Computed values

| compound | system | functional | remark | segregation energy relative to an interstitial site in bulk W (negative = favorable segregation) [eV] |
|---|---|---|---|---|
| bcc W symmetric tilt Σ9 (114)/[11̄0] GB with C solute | lowest-energy interstitial site, one solute atom per 0.85 nm² | r²SCAN | this method missed its lab check | -3.21 |